With DFT (PBEsol), we obtain for an unsupported Ø 1.52 nm nanowire with [2-1-10] axial orientation, made of cobalt (P6_3/mmc) (43 atoms per period) (remark: not checked against measurements) an E − E_bulk per atom at 0 K of 0.489 eV atom⁻¹ and an excess energy normalized by the nominal surface area at 0 K of 2.88 J/m2. With rev-vdW-DF2, we obtain for single Hf adatom, θ-TaN(0001) with full NH coverage in place of the next N (remark: the same calculation in r2SCAN+rVV10 missed its lab check on metal adatoms; it has partly or wholly broken a bond of the surface; an idealized termination) an energy change on adsorbing an isolated atom on the surface (negative if bound) of -7.764 eV.